DFT results

At the PET-MAD-S 1.6 (machine-learned potential) level, Ti₃SiN₂ [P6₃/mmc] shows a cell volume per atom of 11.4 Å3/atom.
At the r2SCAN+SOC level, Ag₂IrCuAl₂ [F222] (remark: doubtful: this method may have relaxed the cell to another structure than the given one) shows a N(E) within ~0.2 eV of E_F of 0.131 states/eV per atom.
At the GAM level, TeAsCl [P6₃mc] ([11̄00] axis strained uniaxially by -1.2%) shows a calculated direct gap E_g,dir of 1.355 eV.
According to HSE06, Sn3Si5 [R3m] has a cell volume per atom of 25.3 Å3/atom.